First-principles data

| Crystal | Case | Functional | Si-Cl distance at the transition state (a bond that the reaction forms, shorter of two) [Å] | Si-Cl distance at the transition state (a bond that the reaction forms, longer of two) [Å] | Cl-Cl distance at the transition state, a bond that the reaction breaks [Å] | Si-Si distance at the transition state, a bond that the reaction breaks [Å] | Lower bound on the imaginary frequency of the transition state [cm-1] |
|---|---|---|---|---|---|---|---|
| Si(100)-(2×1), with one H on each dimer atom | etch step (*Si)2(*SiH)SiCl + Cl2(g) → (*Si)2SiCl2 + *SiHCl (Cl2 breaking the Si-Si dimer bond), 1.18 nm² cell | r2SCAN+rVV10 | 2.68 | 4.71 | 2.18 | 2.63 | 107 |